Calculated properties

- Si (Fd-3m), under a constant hydrostatic pressure of 8 GPa, in tension along [111], other stresses relaxed, stress and strain counted from the hydrostatic state: r2SCAN meta-GGA lowest phonon frequency at 17.5% tensile strain (small-supercell wavevectors, translational modes excluded, negative if imaginary) 3.86 THz
- HfO2 (P21/c), baddeleyite structure, axes a < b < c, β = 100°, in compression along [100], other stresses relaxed: r2SCAN meta-GGA lowest vibrational frequency of a small supercell strained 10% in compression (rigid translations removed, imaginary shown as negative) 2.20 THz